Compound  Space group  Theory  Remark  Calculated band gap [eV]
trigonal CsTlPbBr6  P312  HSE  -  2.20
trigonal K3Li2NbF9  P-3m1  HSE  -  2.30
Cs2RbVCl6  Fm-3m  r2SCAN+U+rVV10  -  1.60
cubic SmPt4In  F-43m  r²SCAN  4f levels left out  0.00
orthorhombic CsHgNiF6  Imma  r2SCAN+U  -  1.52
monoclinic SrNb3O7N  Cm  HSE  -  2.74
cubic RbAsCl6  F-43m  HSE  -  1.85
orthorhombic CaRh2O4  Pnma  GW (G0W0 from r2SCAN)  -  2.24
monoclinic VPd2Au6  C2/m  r²SCAN  -  0.00
orthorhombic Bi2OSF2  Pmc21  HSE  -  3.37
triclinic PuSe2IBr  P-1  HSE  -  0.91
monoclinic BeMoF5  C2/c  HSE  -  4.35
tetragonal Sr2Ca8Mg  P4/mmm  r²SCAN  -  0.00
tetragonal ThRhGeH  P4/nmm  HSE  -  0.00
K2SmHoTe4  P2/m  r2SCAN+rVV10  4f levels left out  1.51
triclinic C6H16FeN2O6P2  P-1  HSE  -  3.39